Compound  System  Theory  Remark  Result
amorphous In-Zn oxide (In:Zn = 1:2)  In atom (bonded to 5 O; 3.57 Å from the defect) at an O vacancy holding one H (charge -1; as H on metal; the missing O was bonded to 2 In and 2 Zn; nearest metals Zn at 1.9 Å, In at 2.1 Å, Zn at 2.4 Å, In at 2.5 Å and Zn at 2.9 Å)  LAK on r2SCAN geometries  such values missed their lab check, which had only other elements; a learned potential made the glass; it may ionize in a larger cell; metals trap two of the electrons, and in HSE06 such forms are almost never as stable as charge +1; includes a lasting rearrangement of the glass; the sign means little, as η is near 1  ¹¹⁵In nuclear quadrupole coupling constant (C_Q) 182 MHz
a-In-Zn-O (cation ratio In:Zn = 5:1)  In atom (bonded to 6 O at 2.08 to 2.33 Å), defect-free quenched configuration #6  HSE06 on r2SCAN geometries  such values missed their lab check, which had only other elements; a learned potential made the glass  ¹¹⁵In nuclear quadrupole coupling constant (C_Q) -194 MHz
amorphous-phase In₂O₃  In atom (bonded to 5 O at 2.09 to 2.23 Å) (the lower in coupling of 2 such), defect-free quenched configuration #7  DFT-r2SCAN  such values missed their lab check, which had only other elements; a learned potential made the glass  ¹¹⁵In nuclear quadrupole coupling constant (C_Q) -169 MHz; electric-field-gradient (EFG) asymmetry η 0.07
a-In-Zn-O (cation ratio In:Zn = 2:1)  In atom (with a share of the trapped electrons; neighbours O at 2.06, 2.14 and 2.16 Å; nearest metal Zn at 2.99 Å; 1.23 Å from the defect) at an O vacancy (charge 0; the missing O was bonded to 3 In and 1 Zn; nearest metals In at 1.2 Å, In at 2.2 Å, In at 2.4 Å, Zn at 2.6 Å and In at 3.6 Å)  LAK on r2SCAN geometries  such values missed their lab check, which had only other elements; a learned potential made the glass; it may ionize in a larger cell  ¹¹⁵In nuclear quadrupole coupling constant (C_Q) -251 MHz; electric-field-gradient (EFG) asymmetry η 0.70
amorphous 4:1:1 indium-gallium-zinc oxide  In atom (bonded to 5 O and 1 H; to 6 O without the defect; 1.98 Å from the defect) at interstitial H (charge -1; as H on metal; nearest metals Ga at 1.6 Å, In at 2.0 Å, In at 3.1 Å, In at 3.3 Å and In at 3.4 Å)  DFT-r2SCAN  such values missed their lab check, which had only other elements; a learned potential made the glass; usually not the lowest form at this charge; includes a lasting rearrangement of the glass  ¹¹⁵In nuclear quadrupole coupling constant (C_Q) 204 MHz; electric-field-gradient (EFG) asymmetry η 0.18
amorphous In-Zn oxide (In:Zn = 1:1)  In atom (bonded to 5 O; 3.75 Å from the defect) at an O vacancy (charge 0; the missing O was bonded to 1 In and 3 Zn; nearest metals In at 1.5 Å, Zn at 1.9 Å, Zn at 2.2 Å, Zn at 2.9 Å and Zn at 3.3 Å)  DFT-r2SCAN  such values missed their lab check, which had only other elements; a learned potential made the glass  ¹¹⁵In nuclear quadrupole coupling constant (C_Q) -110 MHz; electric-field-gradient (EFG) asymmetry η 0.38
a-In-Ga-O (cation ratio In:Ga = 3:1)  In atom (bonded to 6 O; 3.60 Å from the defect) at an O vacancy (charge 0; the missing O was bonded to 3 In and 1 Ga; nearest metals In at 1.7 Å, In at 2.0 Å, Ga at 2.4 Å, In at 2.7 Å and In at 3.6 Å)  DFT-r2SCAN  such values missed their lab check, which had only other elements; a learned potential made the glass  ¹¹⁵In nuclear quadrupole coupling constant (C_Q) 191 MHz; electric-field-gradient (EFG) asymmetry η 0.69
amorphous 3:2:1 indium-gallium-zinc oxide  In atom (bonded to 5 O and 1 H; to 5 O without the defect; 2.02 Å from the defect) at an O vacancy with one H 2.4 Å away (charge -1; as H on metal; the missing O was bonded to 1 In, 1 Ga and 2 Zn; the metals nearest to the vacant site are In at 1.7 Å, In at 1.9 Å, Ga at 2.5 Å, In at 2.5 Å and In at 3.4 Å)  DFT-r2SCAN  such values missed their lab check, which had only other elements; a learned potential made the glass; it may ionize in a larger cell; metals trap two of the electrons, and in HSE06 such forms are almost never as stable as charge +1; the sign means little, as η is near 1  ¹¹⁵In nuclear quadrupole coupling constant (C_Q) 217 MHz; electric-field-gradient (EFG) asymmetry η 0.91
a-In-Ga-O (cation ratio In:Ga = 2:1)  In atom (bonded to 5 O; 2.64 Å from the defect) at interstitial H (charge +1; as a hydroxyl; nearest metals In at 2.5 Å, In at 2.6 Å, In at 2.7 Å, In at 2.7 Å and Ga at 3.2 Å)  HSE06 on r2SCAN geometries  such values missed their lab check, which had only other elements; a learned potential made the glass  ¹¹⁵In nuclear quadrupole coupling constant (C_Q) 135 MHz
amorphous 10:1:1 indium-gallium-zinc oxide  In atom (bonded to 6 O at 2.10 to 2.50 Å), defect-free quenched configuration #5  HSE06 on r2SCAN geometries  such values missed their lab check, which had only other elements; a learned potential made the glass  ¹¹⁵In nuclear quadrupole coupling constant (C_Q) -232 MHz
amorphous InGaZnO₄ cooled from the melt at 3 K/ps  In atom (bonded to 6 O at 2.09 to 2.47 Å), defect-free quenched configuration #6  HSE06 on r2SCAN geometries  such values missed their lab check, which had only other elements; a learned potential made the glass  ¹¹⁵In nuclear quadrupole coupling constant (C_Q) -154 MHz
a-In-Ga-O (cation ratio In:Ga = 1:1)  In atom (bonded to 6 O at 2.09 to 2.35 Å), defect-free quenched configuration #7  HSE06 on r2SCAN geometries  such values missed their lab check, which had only other elements; a learned potential made the glass  ¹¹⁵In nuclear quadrupole coupling constant (C_Q) -208 MHz
amorphous 3:1:1 indium-gallium-zinc oxide  In atom (with a share of the trapped electrons; neighbours O at 2.13, 2.20 and 2.30 Å; nearest metal In at 2.93 Å; 3.19 Å from the defect) at interstitial H (charge -1; as a hydroxyl; nearest metals Ga at 2.6 Å, Ga at 2.7 Å, In at 2.7 Å, In at 2.8 Å and In at 3.2 Å)  HSE06 on r2SCAN geometries  such values missed their lab check, which had only other elements; a learned potential made the glass; metals trap two of the electrons, and in HSE06 such forms are almost never as stable as charge +1  ¹¹⁵In nuclear quadrupole coupling constant (C_Q) -445 MHz; electric-field-gradient (EFG) asymmetry η 0.28
amorphous 2:1:3 indium-gallium-zinc oxide  In atom (bonded to 5 O; 3.78 Å from the defect) at an O vacancy holding one H (charge +1; as H on metal; the missing O was bonded to 1 In, 1 Ga and 1 Zn; nearest metals Zn at 1.9 Å, In at 2.2 Å, In at 3.0 Å, Zn at 3.1 Å and Zn at 3.1 Å)  LAK on r2SCAN geometries  such values missed their lab check, which had only other elements; a learned potential made the glass; includes a lasting rearrangement of the glass  ¹¹⁵In nuclear quadrupole coupling constant (C_Q) 409 MHz
amorphous 2:3:1 indium-gallium-zinc oxide  In atom (bonded to 6 O; to 5 O without the defect; 3.56 Å from the defect) at an O vacancy with one H 2.1 Å away (charge -1; as H on metal; the missing O was bonded to 1 In and 2 Ga; the metals nearest to the vacant site are Ga at 1.6 Å, Ga at 1.6 Å, In at 2.3 Å, Ga at 3.5 Å and Ga at 3.8 Å)  LAK on r2SCAN geometries  such values missed their lab check, which had only other elements; a learned potential made the glass; metals trap two of the electrons, and in HSE06 such forms are almost never as stable as charge +1  ¹¹⁵In nuclear quadrupole coupling constant (C_Q) -323 MHz
amorphous In-Ga-Zn oxide (In:Ga:Zn = 3:1:2)  In atom (bonded to 5 O; 3.86 Å from the defect) at an O vacancy with one H 2.0 Å away (charge -1; as H on metal; the missing O was bonded to 3 In; the metals nearest to the vacant site are In at 1.7 Å, In at 1.7 Å, In at 2.2 Å, Ga at 3.6 Å and Ga at 3.6 Å)  DFT-r2SCAN  such values missed their lab check, which had only other elements; a learned potential made the glass; metals trap two of the electrons, and in HSE06 such forms are almost never as stable as charge +1  ¹¹⁵In nuclear quadrupole coupling constant (C_Q) 240 MHz; electric-field-gradient (EFG) asymmetry η 0.87